First-principles data

Formula & System & Functional & Remark & Isotropic HFCC of niobium-93 [MHz] & Dipolar ⁹³Nb hyperfine coupling T (A∥ = A$_{iso}$ + 2T) [MHz] \\
\hline
monoclinic HfO$_{2}$ & niobium-oxygen pair (Nb$_\text{Hf}$–O$_\text{i}$), charge 0, spin 1/2, about C1 symmetry, nucleus: Nb with 7 O at 1.93 to 2.33 Å, part of the defect, 3.66 Å from the atom with the most spin & PBEsol on HSE06 geometries & transition-metal guests' couplings missed their lab check; this charge is never the stable one & 0.22 & 0.45 \\